cubic Al$_2$IrLi (Fm$\bar{3}$m, cubic) by optB88-vdW => formation energy per atom -0.78 eV per atom
trigonal MnTiSr$_2$Te$_6$ (P$\bar{3}$m1, trigonal) by GGA-PBE => formation energy per atom -0.84 eV per atom
CaZn2S2Se (P3m1) by GGA-PBEsol => formation energy per atom -1.05 eV per atom
GaInBi2 (P3m1) by PET-MAD-S 1.6 (machine-learned potential) => formation energy per atom -0.03 eV per atom
rhombohedral Ru$_2$BiNaO$_6$ (R3, rhombohedral) by GGA-PBE => formation energy per atom -1.10 eV per atom
rhombohedral ScTe$_2$Bi$_3$Se (R3m, rhombohedral) by vdW-DF-C09 (remark: doubtful: it includes the strain energy of another functional's geometry) => formation energy per atom -0.31 eV per atom
Nb2V2WMo (C2/m) by SevenNet-0 (machine-learned potential) => formation energy per atom -0.11 eV per atom
moissanite-6H (silicon carbide) by PET-MAD-S 1.6 (machine-learned potential) => formation energy per atom -0.34 eV per atom [experimental value: formation enthalpy -65.2 kJ/mol (6H, 298 K)]
orthorhombic Ge$_2$CTe$_6$ (C222, orthorhombic) by GGA-PBE => formation energy per atom 0.51 eV per atom
Hf3TiO8 (Amm2) by MS2 (remark: doubtful: it includes the strain energy of another functional's geometry) => formation energy per atom -3.52 eV per atom
monoclinic ordered Sn$_{0.5}$Si$_{0.5}$O$_2$ (C2/m, monoclinic) by MACE-MPA-0 (machine-learned potential) => formation energy per atom -2.18 eV per atom
orthorhombic AuFe$_2$Mn (Pmm2, orthorhombic) by GGA-PBE (remark: not the ground state) => formation energy per atom 0.11 eV per atom